Simulation summary

OH-terminated α-cristobalite SiO2(101) bearing 4.9 single Si–OH groups per square nanometer, Si atom (in C4H12N2Si; bonded to 2 N, and to O of the surface) of the adsorbed product of the step O-SiH(NMe2)2* + H → O-Si(NMe2)2* + H2 (earlier: SiH(NMe2)3 binds at O-H and loses NMe2 as HNMe2), adsorption density 0.61 nm⁻² by PBEsol ΔSCF on r²SCAN+rVV10 geometries (remark: its lab check passed, but had no case like this; the product may have lower forms) → binding energy E_b of the silicon 2p3/2 level with respect to the vacuum level of the surface without adsorbates (calibrated to one measured line) 106.82 eV, Si 2p3/2 chemical shift referenced to the substrate's own Si 2p3/2 line -1.59 eV
adsorbate-free β-Si3N4(0001), surface Si atom (bonded to 3 N, and to C of the adsorbate; 0.2 Å below the adsorbate-free surface's top heavy atom) beside intact adsorbed AlMe2Cl, adsorption density 0.67 nm⁻² by HSE06 ΔSCF on r²SCAN+rVV10 geometries (remark: its lab check passed, but had no case like this; the surface is metastable, as it has a lower form; at best metastable, as a reacted form is lower) → binding energy E_b of the silicon 2p3/2 level with respect to the vacuum level of the surface without adsorbates (calibrated to one measured line) 106.49 eV, Si 2p3/2 chemical shift referenced to the substrate's own Si 2p3/2 line -0.32 eV
clean NiSi(010) (Pnma setting, b the shortest axis), surface Si atom (bonded to 4 Ni and Si, and to Si of the adsorbate; 0.1 Å above the adsorbate-free surface's top heavy atom) beside reacted trisilylamine (split into H7NSi3 (on Ni and Si), H (on Si) and H (on Ni)), adsorption density 0.89 nm⁻² by r²SCAN ΔSCF on r²SCAN+rVV10 geometries (remark: its lab check passed, but had no case like this; the thin slab distorts; the surface is metastable, as it has a lower form; other products may be lower) → Fermi-referenced Si 2p3/2 XPS binding energy calibrated to a single measured peak 99.09 eV, Si 2p3/2 chemical shift referenced to the substrate's own Si 2p3/2 line -0.48 eV, initial-state contribution to the substrate-referenced silicon 2p3/2 binding-energy shift -0.48 eV, ΔBE_final(Si 2p3/2) vs. substrate peak 0.00 eV
bare (100)-oriented silicon surface with asymmetric dimers in a primitive (2×2) pattern, surface Si atom (bonded to 3 Si, and to O of the adsorbate; 0.5 Å below the adsorbate-free surface's top heavy atom) beside intact adsorbed EtOH, adsorption density 0.85 nm⁻² by r²SCAN ΔSCF on r²SCAN+rVV10 geometries → binding energy E_b of the silicon 2p3/2 level with respect to the vacuum level of the surface without adsorbates (calibrated to one measured line) 105.21 eV, Si 2p3/2 chemical shift referenced to the substrate's own Si 2p3/2 line 0.97 eV, initial-state contribution to the substrate-referenced silicon 2p3/2 binding-energy shift 0.82 eV, ΔBE_final(Si 2p3/2) vs. substrate peak 0.15 eV
clean (001)-oriented C54 TiSi2 surface, surface Si atom (bonded to 4 Ti, and to 2 C and W of the adsorbate; 0.2 Å above the adsorbate-free surface's top heavy atom) beside intact adsorbed W(CO)6, adsorption density 0.64 nm⁻² by PBEsol ΔSCF on r²SCAN+rVV10 geometries (remark: its lab check passed, but had no case like this; the thin slab distorts; the surface is metastable, as it has a lower form; at best metastable, as a reacted form is lower) → Fermi-referenced Si 2p3/2 XPS binding energy calibrated to a single measured peak 99.87 eV, Si 2p3/2 chemical shift referenced to the substrate's own Si 2p3/2 line 0.72 eV
CoSi2(111) without adsorbates, its outer trilayer consisting of one Co plane between two Si planes, surface Si atom (bonded to 3 Co and 2 Si, and to Cl and Ta of the adsorbate; level with the adsorbate-free surface's top heavy atom) beside reacted TaCl5 (split into Cl3Ta (on Co and Si), Cl (on Si) and Cl (on Co and Si)), adsorption density 0.91 nm⁻² by PBEsol ΔSCF on r²SCAN+rVV10 geometries (remark: its lab check passed, but had no case like this; other products may be lower) → Fermi-referenced Si 2p3/2 XPS binding energy calibrated to a single measured peak 99.79 eV, Si 2p3/2 chemical shift referenced to the substrate's own Si 2p3/2 line 0.21 eV
a-InGaZnO4 with OH coverage of 6.9 nm⁻², Si atom (bonded to 3 Cl and Si) of intact adsorbed Si2Cl6, adsorption density 0.86 nm⁻² by r²SCAN ΔSCF on r²SCAN+rVV10 geometries (remark: its lab check passed, but had no case like this; one small patch, and a learned potential made the glass; the surface is metastable, as it has a lower form; at best metastable, as a reacted form is lower; a bond of the surface opens) → binding energy E_b of the silicon 2p3/2 level with respect to the vacuum level of the surface without adsorbates (calibrated to one measured line) 107.16 eV